First-principles data

crystal  symmetry  case  theory  calculated band gap [eV]
SrCu2SiS3Se  P1  +1.6% biaxial strain in the (001) plane  DFT (PBEsol)  1.52